{"formula": "ScAlTe2H2", "sg": "Pmm2", "xc": "SevenNet-l3i5 (machine-learned potential)", "lowest optical phonon at the zone centre (negative if imaginary) [cm⁻¹]": -54.54}
{"formula": "SnSe2", "case": "sheet, +6% biaxial strain in its plane", "xc": "DFT-PBEsol", "remark": "doubtful", "hole mass (harmonic mean over directions) [m_e]": 1.652}